DFT results

Compound  Space group  System  Theory  Result
Y<sub>2</sub>Mo<sub>2</sub>O<sub>7</sub> pyrochlore  -  -  DFT (r2SCAN)  density 5.91 g cm⁻³; atomisation energy per atom 6.48 eV per atom; density of states at the Fermi level 0.229 per eV per atom
BaScCo3  P4/nmm  -  DFT (r2SCAN)  density 5.05 g cm⁻³; decomposition energy ΔE<sub>d</sub> (compound minus competing phases) 233 meV/atom; atomisation energy per atom 3.98 eV per atom; density of states at the Fermi level 0.32 per eV per atom
Mo1 O2 Sc1  P2/c  -  DFT (r2SCAN)  density 5.40 g cm⁻³; decomposition energy ΔE<sub>d</sub> (compound minus competing phases) 428 meV/atom; atomisation energy per atom 6.21 eV per atom; density of states at the Fermi level 0.26 per eV per atom
B18 Hf1 Mn1 Ti7  R3m  -  DFT (r2SCAN)  density 5.42 g cm⁻³; decomposition energy ΔE<sub>d</sub> (compound minus competing phases) 33 meV/atom; atomisation energy per atom 6.69 eV per atom; density of states at the Fermi level 0.13 per eV per atom
Rh2ZrS5  P-1  -  r²SCAN+rVV10  density 5.13 g cm⁻³; decomposition energy ΔE<sub>d</sub> (compound minus competing phases) 36 meV/atom; atomisation energy per atom 5.17 eV per atom
Ag3 Ga1 O5 Si1  C222<sub>1</sub>  -  DFT (r2SCAN)  density 6.14 g cm⁻³; decomposition energy ΔE<sub>d</sub> (compound minus competing phases) 52 meV/atom; atomisation energy per atom 4.50 eV per atom
Cu2 Ge1 O6 Zr1  P-1  -  DFT (r2SCAN)  density 6.11 g cm⁻³; decomposition energy ΔE<sub>d</sub> (compound minus competing phases) 86 meV/atom; atomisation energy per atom 5.34 eV per atom
Nb1 O6 Sr1 V1  P-1  -  DFT (r2SCAN)  density 4.32 g cm⁻³; decomposition energy ΔE<sub>d</sub> (compound minus competing phases) 40 meV/atom; atomisation energy per atom 6.27 eV per atom
Fe5 La1 P3  Cmcm  -  DFT (r2SCAN)  density 6.54 g cm⁻³; decomposition energy ΔE<sub>d</sub> (compound minus competing phases) 25 meV/atom; atomisation energy per atom 4.76 eV per atom; density of states at the Fermi level 0.51 per eV per atom
Ga1 Hf2 O4  P-1  -  DFT (r2SCAN)  density 9.06 g cm⁻³; decomposition energy ΔE<sub>d</sub> (compound minus competing phases) 95 meV/atom; atomisation energy per atom 7.01 eV per atom; density of states at the Fermi level 0.05 per eV per atom
As1 Ni1 Y1  P6<sub>3</sub>/mmc  -  DFT (r2SCAN)  density 6.79 g cm⁻³; decomposition energy ΔE<sub>d</sub> (compound minus competing phases) 47 meV/atom; atomisation energy per atom 5.05 eV per atom; density of states at the Fermi level 0.44 per eV per atom
Al1 Bi2 Nd1  P2<sub>1</sub>/m  -  r²SCAN+rVV10  density 8.18 g cm⁻³; decomposition energy ΔE<sub>d</sub> (compound minus competing phases) 42 meV/atom; density of states at the Fermi level 0.21 per eV per atom
Mn(O2)(OH)2·4H2O  C2/c  -  r²SCAN+U+rVV10  density 2.06 g cm⁻³; decomposition energy ΔE<sub>d</sub> (compound minus competing phases) 84 meV/atom
Ge1 S6 Si1 Sn1  P1  no spin  r²SCAN+rVV10  density 3.30 g cm⁻³; atomisation energy per atom 3.90 eV per atom
Pt1 Ta1 Te3  P2<sub>1</sub>/m  -  r²SCAN+rVV10  density 9.76 g cm⁻³; decomposition energy ΔE<sub>d</sub> (compound minus competing phases) 81 meV/atom; atomisation energy per atom 4.78 eV per atom; density of states at the Fermi level 0.37 per eV per atom
Cs4 In1 Li1 Sn3  P1  -  DFT (r2SCAN)  density 3.61 g cm⁻³; decomposition energy ΔE<sub>d</sub> (compound minus competing phases) 60 meV/atom; atomisation energy per atom 2.14 eV per atom
CaCrSb  Pnma  -  r²SCAN+rVV10  density 4.89 g cm⁻³; decomposition energy ΔE<sub>d</sub> (compound minus competing phases) 60 meV/atom; atomisation energy per atom 3.59 eV per atom
Mg1 Mn2 Mo1 O6  R3  -  r²SCAN+U  density 4.89 g cm⁻³; decomposition energy ΔE<sub>d</sub> (compound minus competing phases) 34 meV/atom
Si1 Te3  R3  -  r²SCAN+rVV10  density 5.01 g cm⁻³; decomposition energy ΔE<sub>d</sub> (compound minus competing phases) 96 meV/atom; atomisation energy per atom 3.05 eV per atom
Co1 Hf1 N3 Y1  Pnma  -  DFT (r2SCAN)  density 8.93 g cm⁻³; decomposition energy ΔE<sub>d</sub> (compound minus competing phases) 60 meV/atom; atomisation energy per atom 6.26 eV per atom; density of states at the Fermi level 0.17 per eV per atom
CuWO3  Cmmm  no spin  DFT (r2SCAN)  density 7.08 g cm⁻³; atomisation energy per atom 5.84 eV per atom; density of states at the Fermi level 0.105 per eV per atom
Bi4 C3 Sc1  P3m1  -  r²SCAN+rVV10  density 8.13 g cm⁻³; decomposition energy ΔE<sub>d</sub> (compound minus competing phases) 110 meV/atom; atomisation energy per atom 4.80 eV per atom; density of states at the Fermi level 0.36 per eV per atom
MgSn3As2Br2  R-3m  -  r²SCAN+rVV10  density 5.40 g cm⁻³; decomposition energy ΔE<sub>d</sub> (compound minus competing phases) 45 meV/atom; atomisation energy per atom 3.31 eV per atom; density of states at the Fermi level 0.21 per eV per atom
MoGe3P5  P63/mmc  -  r²SCAN+rVV10  density 4.34 g cm⁻³; decomposition energy ΔE<sub>d</sub> (compound minus competing phases) 71 meV/atom; atomisation energy per atom 4.15 eV per atom; density of states at the Fermi level 0.03 per eV per atom
Ge1 O6 Ru1 Ti1  Pc  -  DFT (r2SCAN)  density 5.83 g cm⁻³; decomposition energy ΔE<sub>d</sub> (compound minus competing phases) 14 meV/atom
B2 Mn1 Ta2  P4/mbm  -  DFT (r2SCAN)  density 13.01 g cm⁻³; decomposition energy ΔE<sub>d</sub> (compound minus competing phases) 10 meV/atom; atomisation energy per atom 7.00 eV per atom; density of states at the Fermi level 0.41 per eV per atom
Al1 As3 V2  P2<sub>1</sub>  -  r²SCAN+rVV10  density 5.30 g cm⁻³; decomposition energy ΔE<sub>d</sub> (compound minus competing phases) 61 meV/atom; atomisation energy per atom 4.39 eV per atom; density of states at the Fermi level 0.16 per eV per atom
Ni1 O3 Pd2  C2/m  -  r²SCAN+U  density 7.63 g cm⁻³; decomposition energy ΔE<sub>d</sub> (compound minus competing phases) 125 meV/atom; density of states at the Fermi level 0.29 per eV per atom
Ca2 O5 Ru1  I4/mmm  -  DFT (r2SCAN)  density 4.11 g cm⁻³; decomposition energy ΔE<sub>d</sub> (compound minus competing phases) 233 meV/atom; atomisation energy per atom 5.06 eV per atom
B3 Ni5  Cmcm  -  DFT (r2SCAN)  density 7.92 g cm⁻³; decomposition energy ΔE<sub>d</sub> (compound minus competing phases) 6 meV/atom; atomisation energy per atom 5.51 eV per atom; density of states at the Fermi level 0.35 per eV per atom
Be1 Cd2 Hg1 Te4  P3  -  r²SCAN+rVV10  density 6.24 g cm⁻³; decomposition energy ΔE<sub>d</sub> (compound minus competing phases) 44 meV/atom; atomisation energy per atom 2.53 eV per atom
LaInO<sub>3</sub> (lanthanum indate)  C2/m  -  DFT (r2SCAN)  density 5.91 g cm⁻³; atomisation energy per atom 5.69 eV per atom